Crystal & Symmetry & Case & Method & Result \\
\hline
AlN & P6$_3$mc, hexagonal & ordered substitutional alloy with Sc occupying 1/2 of the Al sites, wurtzite, charge-neutral AlScN$_2$ cell, space group P3m1, Sc occupying entire (0001) planes, (10-10)[-12-10] shear with all other stress components relaxed & r2SCAN meta-GGA & shear stress (true) at 17.5% applied shear strain 8.35 GPa; shear stress (true) at 19.2% applied shear strain 8.02 GPa; shear stress (true) at 21% applied shear strain 7.30 GPa \\
Si & Fd-3m, cubic & ordered substitutional alloy with B occupying 1/32 of the Si sites, neutral Si$_{31}$B supercell, space group I-43m, (111)[11-2] shear, all other stress components relaxed & r2SCAN meta-GGA & shear stress (true) at 1.4% applied shear strain 0.74 GPa; shear stress (true) at 3.5% applied shear strain 1.85 GPa; shear stress (true) at 7% applied shear strain 3.62 GPa; shear stress (true) at 10.5% applied shear strain 5.25 GPa; shear stress (true) at 14% applied shear strain 6.68 GPa; shear stress (true) at 17.5% applied shear strain 7.73 GPa \\